At the r2SCAN molecular dynamics level, the recoil ejection of GeCl from the surface of (2×1)-reconstructed germanium (100) surface with one chlorine atom bonded to each dimer atom (GeCl group with 3 Ge–Ge bonds to the solid and its Ge at 2.03 Å below the outermost atom, launched as a whole with 6.496 eV along the outward normal, 1.28 nm² surface cell, T = 0 K, single trajectory) shows a normal component of the GeCl kinetic energy after 168.67 fs of 0.92 eV and a normal component of the GeCl kinetic energy after 213.33 fs of 0.68 eV.